Simulation summary

1. (100)-oriented Fe1 La1 Ru1 Si2 surface in I-4m2, 4.1 Å film: PBEsol+SOC theoretical band gap 0.0 eV
2. Au1 Pt4 Zn3 in Fmm2: SG4 volume 15 Å³/atom
3. Mo1 Te2, Al atom occupying a Mo lattice site in a sheet, 6.25% Al: r2SCAN height between the outermost atoms 3.659 Å, mean distance from the doped site to its 6 nearest neighbours 2.786 Å, change in area per atom 1.200 %
4. Ga2 Ir2 La1 in I4/mmm, neutral Ga-site vacancy, 25-atom cell: PBEsol density of states within about 0.4 eV of the Fermi level 0.573 states/eV per atom
5. Cr4 Ga1 Ni1 S8 in I-4m2, neutral S-site vacancy (next to 3 Cr and 1 Ga), 28-atom cell: r2SCAN+rVV10 net spin moment of the cell 26 μB, largest spin moment on one atom 2.951 μB
6. C5 Ti4 Zr2 in R-3m, neutral Ti interstitial, 33-atom cell: MS1 density of states within about 0.4 eV of the Fermi level 0.492 states/eV per atom
7. YScFe2CGe2 in Cm: r2SCAN bulk modulus 131 GPa
8. CuAg3Au4O8 in Pm: rev-vdW-DF2 volume 14 Å³/atom
9. ordered Sn0.5Ge0.5Te in R3m, 2D form, 1 layer: rev-vdW-DF2 theoretical band gap 0.5 eV
10. As12 Ba1 Ge7 in R-3: SevenNet-l3i5 (machine-learned potential) formation energy -0.2 eV/atom
11. kesterite Cu2ZnGeS4 in I-4, Ru atom occupying a Zn lattice site, 1 in 4: HSE06 net spin moment of the cell 2 μB, largest spin moment on one atom 1.386 μB
12. (100)-oriented Ag2 Ge1 Mg1 O4 surface in I-4, 10.0 Å film: LDA (remark: doubtful: it includes the strain energy of another functional's geometry) surface energy 1.1 J/m2
13. Ca2 Ir3 P4 Rh1 in C222, S atom occupying a P lattice site (site 1 of 3), 1 in 12: r2SCAN substitution energy 0.7 eV
14. Mg3ZnSn2O8 in Imm2, neutral O vacancy (next to 2 Mg, 1 Sn and 1 Zn), 28-atom cell: GW (G0W0@r2SCAN) theoretical widest gap near the Fermi level 2.894 eV, theoretical gap between filled and empty levels 2.894 eV
15. ordered ZrCuGe0.5Si0.5Sb in P-4m2, neutral Cu on the Zr site, 32-atom cell, from the pure elements: SevenNet-l3i5 (machine-learned potential) formation energy 2.4 eV
16. polar orthorhombic HfO2 in Pca21, W atom occupying a Hf lattice site, 1 in 8: evGW0@r2SCAN theoretical gap between filled and empty levels 3.025 eV
17. (100)-oriented Ag4 Au3 Mg2 surface in C2/m, 8.7 Å film: HSE12s+SOC density of states within about 0.2 eV of the Fermi level 0.259 states/eV per atom
18. BaCu2O4 in I41/a, neutral Ba vacancy, 28-atom cell, from the pure elements: PBEsol formation energy 8.8 eV
19. Ta4SnC2P, (11-20) film, about 8 Å thick (on the ordered crystal's own axes), with Al for the outermost Sn: optB88-vdW density of states within about 0.2 eV of the Fermi level 0.615 states/eV per atom
20. AgS2 in Cc, neutral Ag-on-S antisite (site 4 of 4), 36-atom cell: HSE06 theoretical widest gap near the Fermi level 1.423 eV, theoretical gap between filled and empty levels 0.000 eV
21. Ti6RuFe, (100) film, about 11 Å thick ({110} on the underlying tetragonal axes), with Co for the outermost Fe: r2SCAN density of states within about 0.2 eV of the Fermi level 1.054 states/eV per atom
22. 1T-ZrTe2 in P-3m1, Sc atom occupying a Zr lattice site, 1 in 9: r2SCAN+D3(BJ) lattice constant a 3.991 Å, lattice constant c 6.691 Å, mean distance from the doped site to its 6 nearest neighbours 2.908 Å, change in volume per atom 0.044 %
23. (100)-oriented Si1 Zr2 surface in I4/mmm, 9.7 Å film: r2SCAN+SOC density of states within about 0.2 eV of the Fermi level 0.970 states/eV per atom
24. (110)-oriented Co4 Pd1 Sc5 surface in P4/mmm, 4.3 Å film: EV93 theoretical band gap 0.0 eV